Simulation summary

monoclinic Ga<sub>4</sub>AlAs<sub>5</sub> [Cm, No. 8]
functional: PBE
shortest Al nearest-neighbour distance: 2.484 angstrom
maximum distance from Al to its first-shell neighbors: 2.484 angstrom